Simulation summary

[BEEF-vdW] VSeTe (C2/m): DOS near EF (about ±0.2 eV) = 0.523 states/eV per atom, spin polarization near the Fermi level = 9.95 %, highest spin magnetic moment among all atomic sites = 1.268 Bohr magnetons
[r²SCAN-L] W2MoSiC4 (No. 156): DOS near EF (about ±0.2 eV) = 0.500 states/eV per atom
[DFT-LDA] ordered Hf0.75Ti0.25C (No. 221): DOS near EF (about ±0.2 eV) = 0.133 states/eV per atom
[optB88-vdW] La2Pd2PBiO2 (No. 99): DOS near EF (about ±0.2 eV) = 0.511 states/eV per atom